Within PET-MAD-S 1.6 (machine-learned potential), Cd3Zn2Te3Se2 (Cm) is found to have a formation enthalpy of -0.65 eV atom⁻¹.
Within r²SCAN+rVV10, Cu4GaPd7 (No. 164) is found to have a formation enthalpy of -0.23 eV atom⁻¹.